CaMg2As2 (P-3m1), neutral As vacancy, As-rich
functional: r2SCAN
formation energy before geometry optimization: 4.63 eV

LuHCl (R-3m, no. 166), neutral vacancy on the H sublattice (V(H)), in the hydrogen-rich limit
functional: r2SCAN+rVV10
formation energy before geometry optimization: 0.82 eV

Ag2CdSiSeS3 (Cm), neutral Se vacancy, Se-rich
functional: r2SCAN
formation energy before geometry optimization: 3.43 eV
ΔM_tot: 0.0 μ_B

In₂Ba₃O₆ (I4/mmm, no. 139), neutral vacancy on the In sublattice (V(In)), in the indium-rich limit
functional: r2SCAN
formation energy before geometry optimization: 8.37 eV
ΔM_tot: 1 μ_B

Sn₂Ba₃O₇ (I4/mmm, no. 139), neutral vacancy on the Ba sublattice (V(Ba)), 4e site (0, 0, 0.19), under Ba-rich conditions
functional: r2SCAN
formation energy before geometry optimization: 10.16 eV
ΔM_tot: 2 μ_B

molybdenum sulfide selenide (P-6m2, no. 187), neutral vacancy on the Mo sublattice (V(Mo)), 1d position, fractional coordinates 1/3, 2/3, 0.5, molybdenum-rich environment
functional: r2SCAN+rVV10
formation energy before geometry optimization: 6.29 eV
ΔM_tot: 4 μ_B

AlGd₃C (Pm-3m, no. 221), neutral vacancy on the Gd sublattice (V(Gd)), in the gadolinium-rich limit
functional: r2SCAN
formation energy before geometry optimization: 4.52 eV
ΔM_tot: 8.1 μ_B

Zr₄ScSe₈ (R-3m, no. 166), neutral vacancy on the Zr sublattice (V(Zr)), Wyckoff position 3b (0, 0, 0.5), in the Zr-rich limit
functional: r2SCAN
formation energy before geometry optimization: 2.39 eV
ΔM_tot: 0.0 μ_B

Co₂Sc₃Ge₃ (Cmcm, no. 63), neutral vacancy on the Sc sublattice (V(Sc)), 4c position, (x, y, z) = (0, 0.14, 0.25), scandium-rich environment
functional: r2SCAN
formation energy before geometry optimization: 3.37 eV
ΔM_tot: 0.7 μ_B

Ge2As2Te5 (P-3m1), neutral As vacancy, As-rich
functional: r2SCAN+rVV10
remark: Another defect let the crystal relax to a form that is 4 meV per atom lower, so the crystal is unstable at 0 K, and these numbers are for the undistorted form
formation energy before geometry optimization: 0.92 eV

In2AlAs3 (I-4m2), neutral In vacancy, In-rich
functional: r2SCAN+rVV10
remark: ends as As on In's site beside a vacancy of As
formation energy before geometry optimization: 4.22 eV
ΔM_tot: 1 μ_B

chalcopyrite magnesium silicon phosphide, neutral vacancy on the P sublattice (V(P)), in the phosphorus-rich limit
functional: r2SCAN
formation energy before geometry optimization: 3.55 eV
ΔM_tot: 1 μ_B

CaMg₃C₄O₁₂ (R32, no. 155), neutral vacancy on the Ca sublattice (V(Ca)), in the calcium-rich limit
functional: r2SCAN
formation energy before geometry optimization: 11.05 eV
ΔM_tot: 2 μ_B

ZrMgN₂ (I4₁/amd, no. 141), neutral vacancy on the Mg sublattice (V(Mg)), in the magnesium-rich limit
functional: r2SCAN
formation energy before geometry optimization: 6.65 eV

GaInF₆ (R-3, no. 148), neutral vacancy on the F sublattice (V(F)), in the fluorine-rich limit
functional: r2SCAN
formation energy before geometry optimization: 5.65 eV
ΔM_tot: 1 μ_B

SnPb₃Te₄ (P4/mmm, no. 123), neutral vacancy on the Sn sublattice (V(Sn)), in the tin-rich limit
functional: r2SCAN+rVV10
formation energy before geometry optimization: 0.80 eV
ΔM_tot: 0.0 μ_B